Computed values

perovskite SrHfO₃ with 1 Hf substituting for Sr and 1 Sr vacancy per 8 formula units, lowest-energy config. found, stress = 0, s.g. Pmm2 by LDA (remark: not checked against measurements) => calculated electronic band gap 4.02 eV
theta-Al2O3 (C2/m), vacancy of O, charge -1, spin 1/2, on the O site with 3 Al at a mean 1.79 Å, about Cs symmetry, nucleus: O with 4 Al at 1.88 to 1.98 Å, 4.4 Å from the atom with the most spin, mean of 2 alike by DD-PBE0 on HSE06 geometries => ¹⁷O isotropic hyperfine coupling constant -38.3 MHz, b(¹⁷O) in A∥ = a + 2b -3.57 MHz, ¹⁷O quadrupole coupling constant -0.46 MHz, N↑ − N↓ in the atom's Voronoi cell 0.032 electrons
bare Mo(110), C atom (bonded to H, 2 C and Ru; one of 4 alike) of intact adsorbed Ru(EtCp)2, coverage 0.89 per nm² by r²SCAN ΔSCF on r²SCAN+rVV10 geometries (remark: its lab check passed, but had no case like this; partly dissociated, with a bond stretched by over 18%) => EB(C 1s) (EF = 0, calibrated to one experimental line) 284.41 eV
amorphous indium-zinc oxide (1:1 In:Zn), O atom (bonded to 3 In and 1 Zn at 1.94 to 2.21 Å), pristine structure from quench run 1 by r²SCAN with semicore states (remark: such values missed their lab check; a learned potential made the glass) => ¹⁷O QCC (C_Q) 1.47 MHz
TiSi2 (Cmcm), off-center Cl on Ti's site by r2SCAN => relaxation volume in a 216-site supercell 14.3 Å3, nearest defect atom–Si distance 2.38 Å, off-center displacement of the Cl defect atom 0.80 Å, Bader charge of the Cl defect atom -1.00 e
W(110) slab with a C₆H₆ adsorbate layer, surface cell area 1.78 nm² by rev-vdW-DF2 (remark: not checked against measurements) => integral adsorption energy per adsorbate at 0.6 nm⁻² (negative if bound) -2.60 eV, integral adsorption energy per adsorbate at 1.1 nm⁻² (negative if bound) -2.56 eV, integral adsorption energy per adsorbate at 1.7 nm⁻² (negative if bound) -2.50 eV, integral adsorption energy per adsorbate at 2.2 nm⁻² (negative if bound) -2.45 eV, integral adsorption energy per adsorbate at 2.8 nm⁻² (negative if bound) -1.95 eV
low-density amorphous InGaZnO₄ (4.75 g/cm³), Ga atom (bonded to 4 O; 3.60 Å from the defect) at an O vacancy holding one H (charge -1; as H on metal; the missing O was bonded to 1 In, 1 Ga and 1 Zn; nearest metals Zn at 1.6 Å, Ga at 2.0 Å, In at 2.5 Å, Ga at 3.2 Å and Zn at 3.7 Å) by r2SCAN (remark: not checked against measurements; a learned potential made the glass; metals trap two of the electrons, and in HSE06 such forms are almost never as stable as charge +1; without the cell's charged background, about 0.2 eV higher per unit of positive charge; with the core hole its sign may differ) => initial-state ΔBE(Ga 1s) vs. the Ga mean in the defect-free film 0.35 eV, initial-state ΔBE(Ga 1s) vs. the same atom without the defect -0.03 eV
gaseous RuF2(OH), name: difluoro(hydroxo)ruthenium by ωB97X-D3(BJ) => Hirshfeld charge on Ru 0.78 e, Hirshfeld charge per F atom -0.31 e, sum of Hirshfeld atomic charges over the OH ligand -0.16 e, net Hirshfeld spin population at the Ru site 2.50, per-atom F Hirshfeld spin population 0.18, Hirshfeld ρs(OH ligand) 0.15
reaction Ni(CH2CHCH2)(Cp)* + H* → Ni(Cp)* + CH3CHCH2* on Al/Ni-terminated NiAl(110) by rev-vdW-DF2 (remark: this method puts whole depositions too far uphill) => reaction energy for separately adsorbed reactants and products -1.52 eV
amorphous SiO₂ surface with Si-CH₃ species at an areal density of 4.1 nm⁻², C atom (in C7H6O; bonded to H and 2 C; one of 5 alike) of reacted benzaldehyde (turned into C8H9O (with CH3 from the slab, on Si)), adsorption density 0.69 nm⁻² by r²SCAN ΔSCF on r²SCAN+rVV10 geometries (remark: not checked against measurements; one small patch, and a learned potential made the glass; other products may be lower) => core-level C 1s binding-energy shift (relative to C bonded to H and 2 C in gaseous benzaldehyde, 1.39 and 1.39 Å from its heavy neighbours) -1.62 eV, initial-state part of the C 1s shift (relative to C bonded to H and 2 C in gaseous benzaldehyde, 1.39 and 1.39 Å from its heavy neighbours) -1.01 eV, final-state (screening) part of the C 1s shift (relative to C bonded to H and 2 C in gaseous benzaldehyde, 1.39 and 1.39 Å from its heavy neighbours) -0.61 eV
amorphous In-Ga oxide (In:Ga = 1:2), O atom (neighbours Ga at 1.85 Å (which has 5 O), Ga at 1.93 Å (4 O), In at 2.09 Å (6 O); 3.81 Å from the defect) at interstitial H (charge -1; as H on metal; nearest metals In at 1.8 Å, Ga at 1.9 Å, Ga at 3.2 Å, In at 3.3 Å and Ga at 3.7 Å) by r2SCAN (remark: not checked against measurements; a learned potential made the glass; usually not the lowest form at this charge; without the cell's charged background, about 0.2 eV higher per unit of positive charge; with the core hole its sign may differ) => initial-state ΔBE(O 1s) vs. the O mean in the defect-free film -0.59 eV, initial-state ΔBE(O 1s) vs. the same atom without the defect -0.42 eV
pentatitanium trisilicide (Ti₅Si₃) (P6₃/mcm), titanium monovacancy by PBEsol (remark: the same calculation in r2SCAN missed its lab check on diffusion in compounds) => defect formation energy (effective), E_f^eff, for the on-stoichiometry crystal at 300 °C 2.86 eV
a Ge dangling bond (backed by two Si and one Ge) near the interface of SiO2 on relaxed Si0.5Ge0.5(001), 0.9 Å into the Si0.5Ge0.5 from interface 1, total charge 0, reaction: Ge• + H2O → Ge-OH + H by r²SCAN + transition-state theory with a kT/h prefactor (remark: one path at one site in one model; the released atom ends up bonded, not free; not checked against measurements) => log₁₀ of the forward reaction rate (s⁻¹) including zero-point energy at 125 °C 3.8, log₁₀ of the forward reaction rate (s⁻¹) including zero-point energy at 400 °C 7.8
amorphous gallium-zinc oxide (1:5 Ga:Zn), Zn atom (bonded to 4 O; 2.67 Å from the defect) at interstitial H (charge +1; as a hydroxyl; nearest metals Zn at 2.3 Å, Zn at 2.4 Å, Zn at 2.5 Å, Zn at 2.7 Å and Zn at 2.7 Å) by LAK on r²SCAN geometries (remark: such values missed their lab check; a learned potential made the glass; includes a lasting rearrangement of the glass; the sign means little, as η is near 1) => ⁶⁷Zn quadrupolar coupling constant C_Q 17.5 MHz
Cl-substituted θ-CuAl₂(001) (Al-terminated, one Al → Cl, site depth 2.3 Å), Cl shifts off the site during geometry optimization by BEEF-vdW on rescaled rev-vdW-DF2 geometries (remark: the same calculation in rev-vdW-DF2 missed its lab check on pure metals; metastable, as a structure with a displaced host atom lies over 1 eV lower) => energy to replace one aluminum atom with chlorine, referred to gaseous HCl less half a molecule of H₂ and to solid aluminum 2.14 eV, E_segr from a like site at 4.7 Å depth to this site (negative if exothermic) 0.28 eV
gas-phase oxidative addition of H₂O to Ru(CO)₄ to form RuH(OH)(CO)₄ by transition-state theory with Eckart tunneling on CCSD(T)//ωB97X-D3(BJ) (remark: the same calculation in ωB97M-V missed its lab check on rates; may be far slower at low pressure; its basis overbinds saddles with such heavy atoms, so the barrier is probably too low) => log10 of the high-pressure-limit rate constant (cm³ molecule⁻¹ s⁻¹) at 100 °C -24.4, log10 of the high-pressure-limit rate constant (cm³ molecule⁻¹ s⁻¹) at 200 °C -22.2, log10 of the high-pressure-limit rate constant (cm³ molecule⁻¹ s⁻¹) at 300 °C -20.6, log10 of the high-pressure-limit rate constant (cm³ molecule⁻¹ s⁻¹) at 400 °C -19.4